Simulation summary

a free-standing (-111) film of 6 cation layers cut from monoclinic (P21/c) Hf0.5Zr0.5O2 (Hf and Zr in alternate planes, bare) was studied in one-shot HSE06 on r2SCAN+rVV10 orbitals and geometries (remark: not checked against measurements; the k-mesh can miss a band edge), where its depth of the bulk conduction band minimum below the mean vacuum level of the two faces equals 2.50 eV. the breaking of the Si-O bond in a cluster model of SiO2, Si(OH)3-OSiH3, on reaction with HF2⁻ in the aqueous phase (with 2 extra explicit water molecules and 1 M etchant, via an associative route) was studied in ωB97M-V/C-PCM//B3LYP-D4 (remark: this method missed its lab check), where its ΔG(separated reactants → reactant complex) at 25 °C equals -0.9 kJ mol⁻¹, its ΔG of TS1 for Si-F bond formation at 25 °C with respect to the separate reactants equals 39.8 kJ mol⁻¹, its G(first intermediate, adduct) − G(separated reactants) at 25 °C equals 22.4 kJ mol⁻¹, its ΔG(separated reactants → TS2) at 25 °C (H transfer) equals 33.7 kJ mol⁻¹, its Gibbs free energy of the second intermediate (adduct) relative to the separated reactants at 25 °C equals 34.9 kJ mol⁻¹ and its free energy at 25 °C of the third activated complex (cleavage of the Si-O bond) with the separated reactants taken as zero equals 38.8 kJ mol⁻¹. Within r2SCAN meta-GGA, an O atom (bonded to 1 In, 2 Ga and 1 Zn; 2.56 Å from the defect) at an O vacancy (charge 0; the missing O was bonded to 1 In and 2 Ga; nearest metals Ga at 1.4 Å, Ga at 1.7 Å, In at 2.3 Å, Ga at 3.5 Å and Zn at 3.6 Å) in amorphous 2:3:1 indium-gallium-zinc oxide (remark: not checked against measurements; a learned potential made the glass; with the core hole its sign may differ) is found to have an initial-state ΔBE(O 1s) vs. the O mean in the defect-free film of 0.54 eV and an initial-state O 1s core-level shift (CLS) from the same atom's binding energy in the pristine structure of 0.24 eV. Within RPBE//rev-vdW-DF2, the dissociation of adsorbed CH3NH into adsorbed CH2NH and H on W(110) (remark: not checked against measurements) is found to have an energy of reaction with all species adsorbed separately of -0.50 eV. Within HSE06-D3(BJ)//r2SCAN+rVV10, the etch step (*Si)(*SiH)2SiF + HF(g) → (*Si)(*SiH)SiF2 + *SiH2 (HF breaking the Si-Si chain bond) on Si(110), with one H on each top Si atom (1.25 nm² cell) (remark: its k-points omit Γ, so the gap may be too wide) is found to have a calculated energy gap E_g of the thin slab with its surface states prior to the reaction of 2.51 eV, an E_HOMO − E_vac of the slab before reaction of -5.70 eV, a LUMO level of the slab before the etch step (E_vac = 0) of -3.18 eV, a calculated band gap of the thin slab at the transition state, including surface states of 2.49 eV and a calculated thin-slab band gap including surface states with the products adsorbed of 2.49 eV. Within LC-ωPBE, an N dangling bond bonded to three Ga, close to the interface of SiO2 on polar GaN faces (0.8 Å into the GaN from interface 2, the N face, (000-1), of GaN against SiO2, total charge 0, reaction: N• + H2 → N-H + H) (remark: one path at one site in one model; not checked against measurements) is found to have a reverse energy barrier of 0.95 eV. The etch step (*N)2SnF2 + HCl(g) → (*N)SnClF2 + *NH (HCl breaking the Sn-N back bond; once the site has reacted with 1 HF; Sn in place of the reacting Si atom; the site also has a dative bond to *NH2) on (0001) face of beta-Si3N4 carrying 6.0 NH2 and 6.0 NH groups per square nanometer (cell area 1.50 nm²) was studied in r2SCAN+rVV10, where its E_HOMO − E_vac of the slab before reaction equals -4.71 eV, its LUMO level of the slab before the etch step (E_vac = 0) equals -1.01 eV and its μ_⊥(products adsorbed) − μ_⊥(initial surface) per cell, positive toward the vacuum equals -0.44 e Å. The initial uptake of MoO2Cl2 after the inhibitor (dimethylamino)trimethylsilane (100 Pa; a full layer wherever it stays) on bare Mo(110) versus bare amorphous Al2O3 (precursor at 10 Pa) was studied in transition-state theory on optB88-vdW//r2SCAN+rVV10 (no better than guessing on published processes) (remark: r2SCAN+rVV10 missed its lab check on sticking probabilities; first steps on ideal surfaces, not a film's selectivity; one patch of a glass that a learned potential made; the limits are for a further step that takes 1 s or no time; this approach missed its lab check on selectivity; uptake on Mo(110) may be too high), where its lower limit of log10 of the uptake rate on Mo(110) over that on bare Al2O3 (250 °C) equals 0.0, its lower limit of log10 of the uptake rate on Mo(110) over that on bare Al2O3 (400 °C) equals 2.8, its upper limit of log10 of the uptake rate on Mo(110) over that on bare Al2O3 (250 °C) equals 8.2 and its upper limit of log10 of the uptake rate on Mo(110) over that on bare Al2O3 (400 °C) equals 10.6. The band of the umbrella of CH3 bonded to C (one mode per cell) at the reacting site after the step EtSH → SEt* + H* (EtSH dissociates at a bond to H) on pristine Co(0001) (0.8 nm² surface cell) was studied in DFT (PBEsol) (remark: not checked against measurements; the product may have lower forms), where its IR intensity per cell with the field normal to the surface equals 0.1 km/mol. Within r2SCAN meta-GGA, an O atom (bonded to 2 In and 1 Ga; 2.37 Å from the defect) at interstitial H (charge -1; as H on metal; nearest metals In at 1.8 Å, Ga at 1.8 Å, In at 3.1 Å, Ga at 3.1 Å and In at 3.4 Å) in amorphous 3:1:1 indium-gallium-zinc oxide (remark: such values missed their lab check; a learned potential made the glass; usually not the lowest form at this charge) is found to have a ¹⁷O quadrupolar coupling constant C_Q of 5.59 MHz and a η_Q of 0.56. Within PBEsol + dilute-defect thermodynamics, V_Zr in dizirconium silicide (I4/mcm, No. 140) (remark: the same calculation in r2SCAN missed its lab check on diffusion in compounds) is found to have an E_f^eff (300 °C, stoichiometric) of 3.88 eV, an effective formation energy at 300 °C with 0.2 at.% excess Si of 3.07 eV and an effective formation energy at 300 °C with 0.2 at.% excess Zr of 4.90 eV. Within ωB97M-V//ωB97X-D3(BJ), the gas-phase ion-pair formation e⁻ + TiCpF2 → TiF2⁺ + Cp⁻ + e⁻ (remark: not checked against measurements) is found to have a thermochemical threshold E_th(0 K) of 10.17 eV.